{"formula": "Y₂WMoN₆", "sg": "Pc", "xc": "hybrid DFT (HSE06)", "calculated lowest direct bandgap [eV]": 2.28}
{"formula": "TmMg₄Ir₅", "sg": "P4/m", "xc": "DFT (r2SCAN)", "remark": "4f moments left out", "net magnetization [μB/atom]": 0.0}
{"formula": "KAuTe", "sg": "Imma", "xc": "DFT (r2SCAN)", "formation energy per atom [eV per atom]": -0.8}
{"formula": "UTc₃C", "sg": "Pm-3m", "xc": "DFT (r2SCAN)", "formation energy per atom [eV per atom]": -0.2}
{"formula": "Li2MnGe", "sg": "Fm-3m", "xc": "DFT (PBE)", "theoretical density [g/cm3]": 4.12, "energy above the convex hull of competing phases [meV per atom]": 272, "cohesive energy E_c [eV per atom]": 2.72, "density of states at the Fermi level [per eV per atom]": 0.46}
{"formula": "LaAuSe₂", "sg": "Pa-3", "xc": "r2SCAN+rVV10", "volume per atom [A^3/atom]": 26}
{"formula": "MnF2", "sg": "P-31m", "xc": "DFT (r2SCAN)", "formation energy per atom [eV per atom]": -2.9, "lab value": "MnF2 (P42/mnm): formation enthalpy -803 kJ/mol, or -2.77 eV/atom (298 K)"}
{"formula": "ReSbTe", "sg": "C2/m", "xc": "r2SCAN+rVV10", "net magnetization [μB/atom]": 0.0}
{"formula": "Na₂Ag(CN)₃", "sg": "Cm", "xc": "DFT (r2SCAN)", "net magnetization [μB/atom]": 0.0}
{"formula": "Na₂GeTaO₅F", "sg": "Pc", "xc": "DFT (r2SCAN)", "formation energy per atom [eV per atom]": -2.5}
{"formula": "LiBeF3", "sg": "P21/c", "xc": "r2SCAN0", "calculated E_gap [eV]": 12.2}
{"formula": "RbTl₃Te₄", "sg": "C2", "xc": "DFT (r2SCAN)", "theoretical density [g/cm3]": 6.96, "energy above the convex hull of competing phases [meV per atom]": 23, "cohesive energy E_c [eV per atom]": 2.47}